| Crystal | Space group | Case | Method | Mean atomic volume [Å³/atom] |
|---|---|---|---|---|
| TiGeO4 | F-43m | at 1.5 GPa | DFT (PBEsol) | 22.6 |